DFT results

When La3As2S [Immm] is calculated with HSE06 hybrid DFT, the calculated band gap is 0.00 eV.